DFT results

Task: estimate the HSE06 result for Zr2GaB in R-3m (+1% biaxial strain in the (11-20) plane).
Answer: computed band-gap energy 0.00 eV